r²SCAN gives CuAuSbTe (R3̄m) an interband ε2 (0.5 eV) of 107, an interband ε2 (0.75 eV) of 63, an interband ε2 (1 eV) of 35, an interband ε2 (1.25 eV) of 29, an interband ε2 (1.5 eV) of 20 and an interband ε2 (2 eV) of 11.
r²SCAN predicts that Mn4ZnGa3 (Pmmm) has a plasma frequency of 3.97 eV, a rms Fermi velocity of 4.05 ×10⁵ m/s, a resistivity times mean free path of 14.0 ×10⁻¹⁶ Ω m², a lowest plasma frequency of 3.57 eV, a highest plasma frequency of 4.64 eV and a resistivity times mean free path along best axis of 12.0 ×10⁻¹⁶ Ω m².
r²SCAN predicts that MnPdTe (F-43m) has a sizes of spin moments (with spin-orbit coupling, Mn) of 4.36 μB.
r²SCAN predicts that LiInSbS4 (Imma) has a formation energy of -0.7 eV per atom.
r2SCAN+rVV10 gives intermetallic SrIn₂Bi₂ (P6₃/mmc) a bulk modulus of 37 GPa.
r²SCAN predicts that Sr₂IrPt₃As₄ (strontium iridium platinum arsenide) (P4̄m2) has a field gradient Vzz (Sr) of 0.37 ×10²¹ V/m², a field gradient's asymmetry (Sr) of 0.68, a quadrupole coupling size (Sr) of 2.73 MHz and a highest NQR line (Sr) of 0.437 MHz.
r²SCAN gives intermetallic La₄FeIn (Immm) an electrons per atom (filled shells, In 5s) of 1.2, a band centre from the Fermi level (filled shells, In 5s) of -5.24 eV, an electrons per atom (filled shells, In 5p) of 2.2 and a band centre from the Fermi level (filled shells, In 5p) of -1.23 eV.
r2SCAN+rVV10 predicts that C₈H₃ClN₃OS₄ (Pna2₁) has a states at the Fermi level per eV per atom of its element (C 2p) of 0.090, a states at the Fermi level per eV per atom of its element (H 1s) of 0.00, a states at the Fermi level per eV per atom of its element (O 2p) of 0.23, a states at the Fermi level per eV per atom of its element (N 2p) of 0.25, a states at the Fermi level per eV per atom of its element (S 3p) of 0.26 and a states at the Fermi level per eV per atom of its element (Cl 3p) of 0.013.